Simulation summary

r²SCAN+rVV10 run on KAcNb₆Cl₁₈ (R3) finished: theoretical direct band gap = 1.20 eV, theoretical SOC-corrected band gap = 1.18 eV
r²SCAN run on Sc₂CuGe₂ (C2/m) finished: magnetic moment per atom = 0.1 μ_B/atom
r²SCAN run on MoAlB₄ (Immm) finished: EFG tensor eigenvalue V_zz for Mo = 2.99 ×10²¹ V/m², (V_xx − V_yy)/V_zz at the Mo site = 0.17, magnitude of e²qQ/h at the Mo site = 1.59 MHz, highest ν_NQR(Mo) = 0.474 MHz, EFG tensor eigenvalue V_zz for Al = 0.95 ×10²¹ V/m², (V_xx − V_yy)/V_zz at the Al site = 0.40
r²SCAN run on Li₃SbS₄ (Pmn2₁) finished: enthalpy of formation = -1.0 eV/atom
r²SCAN run on BaCaNb4O12 (P4/mmm) finished: average electron effective mass = 0.46 m₀
r²SCAN+rVV10 run on Ba₄SbSe₂ (I4₁/amd) finished: net spin moment μ_S from a spin-orbit calculation = 0.94 μB per formula unit
r²SCAN run on Rb7Au4H (C2/m) finished: mean atoms-in-molecules (AIM) basin volume for Rb = 34.0 Å3, mean atoms-in-molecules (AIM) basin volume for Au = 54.6 Å3, mean atoms-in-molecules (AIM) basin volume for H = 16.9 Å3
r²SCAN run on YScPdCu (Amm2) finished: shortest Pd–Cu distance = 2.72 Å, shortest Sc–Cu distance = 2.80 Å, shortest Y–Pd distance = 2.82 Å
r²SCAN run on Ca₃ScHf₂As₆ (C2/m) finished: mean atoms-in-molecules (AIM) basin volume for Ca = 13.7 Å3, mean atoms-in-molecules (AIM) basin volume for Sc = 11.3 Å3, mean atoms-in-molecules (AIM) basin volume for Hf = 14.3 Å3, mean atoms-in-molecules (AIM) basin volume for As = 32.4 Å3
r²SCAN run on EuThF6 (Cmme) finished: EFG tensor eigenvalue V_zz for Eu = 6.87 ×10²¹ V/m², (V_xx − V_yy)/V_zz at the Eu site = 0.46, magnitude of e²qQ/h at the Eu site = 150 MHz, highest ν_NQR(Eu) = 43.3 MHz, EFG tensor eigenvalue V_zz for Th = 17.7 ×10²¹ V/m², (V_xx − V_yy)/V_zz at the Th site = 0.37
r²SCAN run on MnCo3Pt4 (Pmma) finished: Mn 3d PDOS at E_F (states/eV/Mn atom) = 0.33, Co 3d PDOS at E_F (states/eV/Co atom) = 0.65, Pt 5d PDOS at E_F (states/eV/Pt atom) = 0.30
r²SCAN run on Sc₂SbS (R3m) finished: Fermi-level density of states g(E_F) in the presence of SOC = 0.57 per eV per atom